Relaxed structures from a DFT study of SiHCl3 adsorbed on Si-terminated NiSi2(111) precovered with 1.7 PF3 per nm²

They can include metastable forms and reference structures, such as a clean host or a free molecule. Learned potentials proposed many of the starting structures, and made any amorphous part.

A slab (Cl3F6HNi36P2Si73), relaxed in rev-vdW-DF2 with the first 54 atoms held:
121
Lattice="11.5344 0 0 -5.7672 9.9891 0 0 0 30" pbc="T T F"
Si 0 2.22 6
Si 3.845 2.22 6
Si 7.69 2.22 6
Si -1.922 5.55 6
Si 1.922 5.55 6
Si 5.767 5.55 6
Si -3.845 8.879 6
Si 0 8.879 6
Si 3.845 8.879 6
Ni 1.922 1.11 6.785
Ni 5.767 1.11 6.785
Ni 9.612 1.11 6.785
Ni 0 4.44 6.785
Ni 3.845 4.44 6.785
Ni 7.69 4.44 6.785
Ni -1.922 7.769 6.785
Ni 1.922 7.769 6.785
Ni 5.767 7.769 6.785
Si 0 0 7.57
Si 3.845 0 7.57
Si 7.69 0 7.57
Si -1.922 3.33 7.57
Si 1.922 3.33 7.57
Si 5.767 3.33 7.57
Si -3.845 6.659 7.57
Si 0 6.659 7.57
Si 3.845 6.659 7.57
Si 1.922 1.11 9.139
Si 5.767 1.11 9.139
Si 9.612 1.11 9.139
Si 0 4.44 9.139
Si 3.845 4.44 9.139
Si 7.69 4.44 9.139
Si -1.922 7.769 9.139
Si 1.922 7.769 9.139
Si 5.767 7.769 9.139
Ni 0 0 9.924
Ni 3.845 0 9.924
Ni 7.69 0 9.924
Ni -1.922 3.33 9.924
Ni 1.922 3.33 9.924
Ni 5.767 3.33 9.924
Ni -3.845 6.659 9.924
Ni 0 6.659 9.924
Ni 3.845 6.659 9.924
Si 0 2.22 10.709
Si 3.845 2.22 10.709
Si 7.69 2.22 10.709
Si -1.922 5.55 10.709
Si 1.922 5.55 10.709
Si 5.767 5.55 10.709
Si -3.845 8.879 10.709
Si 0 8.879 10.709
Si 3.845 8.879 10.709
Si -1.89 3.31 12.273
Si 1.956 3.311 12.273
Si 5.799 3.311 12.276
Si -3.812 6.64 12.273
Si 0.032 6.641 12.275
Si 3.878 6.64 12.273
Si -5.735 9.97 12.279
Si -1.889 9.971 12.273
Si 1.956 9.971 12.273
Ni 0.036 2.203 13.065
Ni 3.876 2.198 13.064
Ni 7.727 2.198 13.063
Ni -1.892 5.526 13.056
Ni 1.961 5.527 13.056
Ni 5.802 5.533 13.065
Ni -3.807 8.857 13.064
Ni 0.036 8.864 13.056
Ni 3.877 8.857 13.065
Si 0.038 4.426 13.848
Si 3.886 4.416 13.85
Si -1.877 7.743 13.848
Si 1.953 7.743 13.848
Si 1.96 1.087 13.856
Si 5.804 1.093 13.852
Si 9.65 1.088 13.857
Si 7.723 4.416 13.852
Si 5.805 7.748 13.857
Si 0.054 2.235 15.447
Si 3.885 2.181 15.448
Si 7.757 2.181 15.45
Si -1.903 5.497 15.436
Si 2.01 5.498 15.437
Si 5.821 5.534 15.449
Si -3.75 8.824 15.445
Si 3.858 8.825 15.446
Si 0.055 8.888 15.436
Ni 1.969 1.073 16.164
Ni 5.821 1.088 16.162
Ni 9.674 1.074 16.163
Ni 0.055 4.43 16.158
Ni 3.908 4.403 16.159
Ni 7.736 4.404 16.162
Ni -1.849 7.726 16.157
Ni 1.958 7.726 16.158
Ni 5.822 7.747 16.165
Si 5.82 3.299 16.848
Si 0.054 6.628 16.81
Si -5.713 9.957 16.802
Si -1.863 3.3 16.935
Si 1.97 3.299 16.932
Si -3.787 6.633 16.932
Si 3.895 6.633 16.932
Si -1.871 9.951 16.932
Si 1.978 9.953 16.935
P -5.725 9.972 19.143
P 0.054 6.628 19.163
F 0.041 1.373 19.875
F -1.147 5.934 19.9
F 1.256 5.934 19.898
F 0.055 8.015 19.9
F -4.526 9.282 19.889
F 4.607 9.282 19.883
Cl 4.139 2.32 20.186
Cl 7.485 2.321 20.196
Cl 5.811 5.218 20.198
Si 5.809 3.284 20.869
H 5.805 3.281 22.345

A slab (Cl3F6HNi36P2Si73), relaxed in rev-vdW-DF2 with the first 54 atoms held:
121
Lattice="11.5344 0 0 -5.7672 9.9891 0 0 0 30" pbc="T T F"
Si 0 2.22 6
Si 3.845 2.22 6
Si 7.69 2.22 6
Si -1.922 5.55 6
Si 1.922 5.55 6
Si 5.767 5.55 6
Si -3.845 8.879 6
Si 0 8.879 6
Si 3.845 8.879 6
Ni 1.922 1.11 6.785
Ni 5.767 1.11 6.785
Ni 9.612 1.11 6.785
Ni 0 4.44 6.785
Ni 3.845 4.44 6.785
Ni 7.69 4.44 6.785
Ni -1.922 7.769 6.785
Ni 1.922 7.769 6.785
Ni 5.767 7.769 6.785
Si 0 0 7.57
Si 3.845 0 7.57
Si 7.69 0 7.57
Si -1.922 3.33 7.57
Si 1.922 3.33 7.57
Si 5.767 3.33 7.57
Si -3.845 6.659 7.57
Si 0 6.659 7.57
Si 3.845 6.659 7.57
Si 1.922 1.11 9.139
Si 5.767 1.11 9.139
Si 9.612 1.11 9.139
Si 0 4.44 9.139
Si 3.845 4.44 9.139
Si 7.69 4.44 9.139
Si -1.922 7.769 9.139
Si 1.922 7.769 9.139
Si 5.767 7.769 9.139
Ni 0 0 9.924
Ni 3.845 0 9.924
Ni 7.69 0 9.924
Ni -1.922 3.33 9.924
Ni 1.922 3.33 9.924
Ni 5.767 3.33 9.924
Ni -3.845 6.659 9.924
Ni 0 6.659 9.924
Ni 3.845 6.659 9.924
Si 0 2.22 10.709
Si 3.845 2.22 10.709
Si 7.69 2.22 10.709
Si -1.922 5.55 10.709
Si 1.922 5.55 10.709
Si 5.767 5.55 10.709
Si -3.845 8.879 10.709
Si 0 8.879 10.709
Si 3.845 8.879 10.709
Si -1.89 3.31 12.273
Si 1.956 3.31 12.273
Si 5.799 3.311 12.275
Si -3.812 6.639 12.273
Si 0.032 6.64 12.276
Si 3.878 6.639 12.273
Si -5.735 9.97 12.279
Si -1.889 9.97 12.273
Si 1.956 9.97 12.273
Ni 0.035 2.203 13.065
Ni 3.877 2.199 13.065
Ni 7.726 2.198 13.062
Ni -1.891 5.525 13.056
Ni 1.962 5.526 13.056
Ni 5.801 5.532 13.065
Ni -3.806 8.857 13.063
Ni 0.037 8.864 13.056
Ni 3.877 8.856 13.065
Si 0.039 4.425 13.848
Si -1.877 7.743 13.848
Si 1.954 7.742 13.848
Si 1.96 1.087 13.855
Si 5.804 1.093 13.852
Si 9.649 1.088 13.854
Si 3.886 4.416 13.852
Si 7.722 4.416 13.852
Si 5.806 7.748 13.855
Si 0.054 2.234 15.446
Si 3.886 2.181 15.449
Si 7.756 2.181 15.449
Si -1.902 5.497 15.438
Si 2.011 5.497 15.437
Si 5.822 5.532 15.449
Si -3.75 8.824 15.444
Si 3.859 8.824 15.446
Si 0.056 8.887 15.437
Ni 1.97 1.073 16.162
Ni 5.821 1.087 16.16
Ni 9.674 1.073 16.158
Ni 0.057 4.429 16.157
Ni 3.907 4.403 16.163
Ni 7.736 4.403 16.161
Ni -1.849 7.726 16.157
Ni 1.959 7.723 16.157
Ni 5.823 7.746 16.162
Si 0.055 6.627 16.813
Si -5.713 9.957 16.802
Si -1.859 3.3 16.933
Si 1.97 3.295 16.933
Si 5.815 3.301 16.854
Si -3.787 6.633 16.931
Si 3.898 6.634 16.933
Si 1.979 9.947 16.933
Si -1.871 9.952 16.931
H 7.787 2.146 18.973
P -5.739 9.974 19.142
P 0.044 6.626 19.163
F 0.018 1.378 19.862
F -1.161 5.931 19.888
F 1.242 5.929 19.897
F 0.044 8.012 19.896
F -4.544 9.289 19.893
F 4.589 9.281 19.864
Si 7.193 2.478 20.285
Cl 5.35 1.603 20.471
Cl 7.001 4.508 20.482
Cl 8.425 1.772 21.764

A slab (Cl3F6HNi36P2Si73), relaxed in rev-vdW-DF2 with the first 54 atoms held:
121
Lattice="11.5344 0 0 -5.7672 9.9891 0 0 0 30" pbc="T T F"
Si 0 2.22 6
Si 3.845 2.22 6
Si 7.69 2.22 6
Si -1.922 5.55 6
Si 1.922 5.55 6
Si 5.767 5.55 6
Si -3.845 8.879 6
Si 0 8.879 6
Si 3.845 8.879 6
Ni 1.922 1.11 6.785
Ni 5.767 1.11 6.785
Ni 9.612 1.11 6.785
Ni 0 4.44 6.785
Ni 3.845 4.44 6.785
Ni 7.69 4.44 6.785
Ni -1.922 7.769 6.785
Ni 1.922 7.769 6.785
Ni 5.767 7.769 6.785
Si 0 0 7.57
Si 3.845 0 7.57
Si 7.69 0 7.57
Si -1.922 3.33 7.57
Si 1.922 3.33 7.57
Si 5.767 3.33 7.57
Si -3.845 6.659 7.57
Si 0 6.659 7.57
Si 3.845 6.659 7.57
Si 1.922 1.11 9.139
Si 5.767 1.11 9.139
Si 9.612 1.11 9.139
Si 0 4.44 9.139
Si 3.845 4.44 9.139
Si 7.69 4.44 9.139
Si -1.922 7.769 9.139
Si 1.922 7.769 9.139
Si 5.767 7.769 9.139
Ni 0 0 9.924
Ni 3.845 0 9.924
Ni 7.69 0 9.924
Ni -1.922 3.33 9.924
Ni 1.922 3.33 9.924
Ni 5.767 3.33 9.924
Ni -3.845 6.659 9.924
Ni 0 6.659 9.924
Ni 3.845 6.659 9.924
Si 0 2.22 10.709
Si 3.845 2.22 10.709
Si 7.69 2.22 10.709
Si -1.922 5.55 10.709
Si 1.922 5.55 10.709
Si 5.767 5.55 10.709
Si -3.845 8.879 10.709
Si 0 8.879 10.709
Si 3.845 8.879 10.709
Si -1.89 3.312 12.276
Si 1.956 3.311 12.273
Si 5.8 3.31 12.273
Si -3.811 6.641 12.273
Si 0.034 6.641 12.273
Si 3.877 6.641 12.279
Si -5.733 9.971 12.273
Si -1.89 9.971 12.275
Si 1.955 9.97 12.273
Ni 0.039 2.198 13.056
Ni 3.88 2.203 13.063
Ni 7.72 2.197 13.057
Ni -1.887 5.536 13.056
Ni 1.955 5.527 13.065
Ni 5.806 5.527 13.064
Ni -3.812 8.858 13.064
Ni 0.037 8.858 13.064
Ni 3.88 8.863 13.064
Si 1.963 1.086 13.849
Si 9.65 1.096 13.848
Si 0.031 4.415 13.847
Si 7.735 4.415 13.848
Si 5.801 1.086 13.852
Si 3.883 4.418 13.854
Si 1.961 7.748 13.856
Si 5.805 7.747 13.855
Si -1.885 7.753 13.854
Si 0.088 2.17 15.438
Si 3.9 2.204 15.447
Si 7.71 2.168 15.438
Si 1.937 5.496 15.446
Si 5.862 5.496 15.444
Si -1.867 5.559 15.437
Si -3.802 8.841 15.448
Si 0.066 8.841 15.45
Si 3.899 8.895 15.446
Ni 1.986 1.074 16.156
Ni 5.813 1.075 16.161
Ni 9.667 1.101 16.158
Ni 0.035 4.399 16.156
Ni 3.901 4.418 16.159
Ni 7.765 4.399 16.157
Ni -1.868 7.746 16.166
Ni 1.985 7.734 16.162
Ni 5.815 7.733 16.161
Si -1.868 3.299 16.813
Si 3.9 6.628 16.803
Si 1.97 3.308 16.93
Si 5.829 3.307 16.931
Si -3.794 6.624 16.932
Si 0.058 6.625 16.935
Si -5.718 9.958 16.932
Si -1.869 9.953 16.853
Si 1.982 9.959 16.935
H 3.878 2.247 18.957
P 3.898 6.624 19.141
P -1.856 3.293 19.163
F -0.647 2.602 19.885
F 8.483 2.595 19.9
F -1.855 4.679 19.897
F 2.693 5.932 19.869
F 5.098 5.921 19.865
F 3.907 8.007 19.882
Si 3.882 1.579 20.275
Cl 2.247 0.357 20.454
Cl 5.587 0.468 20.501
Cl 3.811 3.015 21.737

A slab (Cl3F6HNi36P2Si73), relaxed in rev-vdW-DF2 with the first 54 atoms held:
121
Lattice="11.5344 0 0 -5.7672 9.9891 0 0 0 30" pbc="T T F"
Si 0 2.22 6
Si 3.845 2.22 6
Si 7.69 2.22 6
Si -1.922 5.55 6
Si 1.922 5.55 6
Si 5.767 5.55 6
Si -3.845 8.879 6
Si 0 8.879 6
Si 3.845 8.879 6
Ni 1.922 1.11 6.785
Ni 5.767 1.11 6.785
Ni 9.612 1.11 6.785
Ni 0 4.44 6.785
Ni 3.845 4.44 6.785
Ni 7.69 4.44 6.785
Ni -1.922 7.769 6.785
Ni 1.922 7.769 6.785
Ni 5.767 7.769 6.785
Si 0 0 7.57
Si 3.845 0 7.57
Si 7.69 0 7.57
Si -1.922 3.33 7.57
Si 1.922 3.33 7.57
Si 5.767 3.33 7.57
Si -3.845 6.659 7.57
Si 0 6.659 7.57
Si 3.845 6.659 7.57
Si 1.922 1.11 9.139
Si 5.767 1.11 9.139
Si 9.612 1.11 9.139
Si 0 4.44 9.139
Si 3.845 4.44 9.139
Si 7.69 4.44 9.139
Si -1.922 7.769 9.139
Si 1.922 7.769 9.139
Si 5.767 7.769 9.139
Ni 0 0 9.924
Ni 3.845 0 9.924
Ni 7.69 0 9.924
Ni -1.922 3.33 9.924
Ni 1.922 3.33 9.924
Ni 5.767 3.33 9.924
Ni -3.845 6.659 9.924
Ni 0 6.659 9.924
Ni 3.845 6.659 9.924
Si 0 2.22 10.709
Si 3.845 2.22 10.709
Si 7.69 2.22 10.709
Si -1.922 5.55 10.709
Si 1.922 5.55 10.709
Si 5.767 5.55 10.709
Si -3.845 8.879 10.709
Si 0 8.879 10.709
Si 3.845 8.879 10.709
Si -1.89 3.31 12.273
Si 1.955 3.311 12.275
Si 5.8 3.31 12.274
Si -3.813 6.641 12.279
Si 0.034 6.641 12.273
Si 3.879 6.64 12.273
Si -5.734 9.969 12.273
Si -1.889 9.97 12.273
Si 1.954 9.971 12.276
Ni 0.032 2.196 13.055
Ni 3.883 2.197 13.056
Ni 7.724 2.203 13.064
Ni -1.884 5.527 13.062
Ni 1.959 5.534 13.055
Ni 5.799 5.527 13.067
Ni -3.809 8.863 13.067
Ni 0.032 8.858 13.063
Ni 3.883 8.857 13.062
Si 5.807 1.087 13.849
Si 0.045 4.413 13.846
Si 3.876 4.413 13.85
Si 1.96 7.752 13.849
Si 1.96 1.096 13.85
Si 9.646 1.086 13.85
Si 7.728 4.419 13.856
Si -1.885 7.746 13.856
Si 5.805 7.747 13.858
Si 0.021 2.167 15.436
Si 3.932 2.169 15.438
Si 7.744 2.205 15.447
Si -1.829 5.495 15.443
Si 5.78 5.495 15.45
Si 1.978 5.556 15.435
Si 0.04 8.84 15.446
Si 3.913 8.839 15.447
Si -3.791 8.895 15.45
Ni 1.977 1.1 16.16
Ni 5.829 1.074 16.157
Ni 9.659 1.074 16.158
Ni 0.073 4.397 16.154
Ni 3.88 4.396 16.16
Ni 7.744 4.417 16.163
Ni -1.875 7.732 16.163
Ni 1.977 7.745 16.156
Ni 5.829 7.733 16.166
Si 1.976 3.298 16.814
Si -3.789 6.627 16.804
Si 1.973 9.959 16.837
Si -1.865 3.303 16.93
Si 5.819 3.303 16.936
Si 0.052 6.621 16.926
Si 3.898 6.622 16.938
Si -5.709 9.96 16.939
Si -1.873 9.957 16.936
P -3.788 6.636 19.143
P 1.948 3.319 19.166
H 3.383 9.006 19.471
F 0.737 2.632 19.89
F 3.139 2.63 19.919
F 1.943 4.713 19.887
F -2.588 5.936 19.874
F 6.544 5.951 19.884
F -3.776 8.024 19.874
Cl 8.063 1.603 20.245
Cl 0.572 8.729 20.169
Si 2.425 9.557 20.453
Cl 3.061 9.12 22.349
